DFT results

Formula & Symmetry & Case & Functional & Remark & Bulk modulus [GPa] \\
\hline
TiRhPtCu & No. 47 & - & SG4 & - & 232 \\
A15 V$_{3}$Au & - & - & HSE03 & - & 214 \\
NbMnPt4Al2 & P4/mmm & - & PET-OMat-S (machine-learned potential) & not the ground state & 180 \\
CrCo$_{3}$ & No. 59 & fixed CrRu$_{3}$ cell & MACE-MPA-0 (machine-learned potential) & - & 46 \\
ordered Al$_{0.75}$Ga$_{0.25}$SF & No. 156 & - & HSE06+D3 & - & 28 \\
MnRhCoAl & No. 215 & - & r2SCAN & - & 165 \\
Cu$_{3}$IrAl$_{8}$ & No. 221 & - & HSE06 & - & 105 \\
L10 VIr & - & - & GAM & - & 258 \\
La2Cu2Se5 & P42/m & - & PBEsol & - & 63 \\
Ti$_{3}$ZrO & No. 221 & - & LDA & - & 162 \\
ordered CdSe$_{0.125}$Te$_{0.875}$ & No. 25 & fixed Hg$_{8}$SeTe$_{7}$ cell & MACE-MPA-0 (machine-learned potential) & - & 32 \\
La6Co2Mn & P-31m & - & PBEsol & - & 27 \\
TiV$_{5}$Cr$_{2}$ & No. 139 & - & SevenNet-l3i5 (machine-learned potential) & - & 193 \\
Hg$_{2}$SiS$_{4}$ & No. 121 & - & PBEsol & - & 35 \\
BiO$_{2}$ & No. 136 & - & PBEsol & - & 133 \\
NaPbMnH$_{6}$ & No. 216 & - & MACE-MPA-0 (machine-learned potential) & - & 32 \\